Calculated properties

According to revPBE+D3(BJ), the (0001) surface of rh-In₂O₃ (9.7 Å thin film) has an E_vac − E_CBM of 4.77 eV. As measured, In2O3 (Ia-3) has an electron affinity of 4.5 eV.
According to GGA-PBEsol, a thin (112̄0)-oriented layer of ordered InP₀.₅Sb₀.₅ (~9 Å slab cut parallel to {110} of the cubic parent structure, with Bi occupying the outermost Sb sites) has an E_vac − E_CBM of 3.74 eV.
At the HSE06@PBE level, the (110) surface of zinc-blende BP (F-43m) (9.6 Å film) shows an E_vac − E_CBM of 4.79 eV.
At the PBE+D3(BJ) level, a two-dimensional crystal of monoclinic W₃S₅Te (Cm, No. 8) (thickness of 2 layers) (remark: doubtful) shows an E_vac − E_CBM of 3.44 eV.